First-principles data

We ran r2SCAN on Ca2Cu4As3P [P-4m2] and found that its bare conduction-electron plasma energy Ep is 4.49 eV, its minimum principal-axis bare plasma energy ħω_p,min is 2.34 eV, its lowest plasmon frequency is 15.45 eV, its αs (opaque sample) is 49 %, its visible light transmittance of a 10 nm film is 41 % and its width of the photon-energy range with hyperbolic dispersion is 0.66 eV.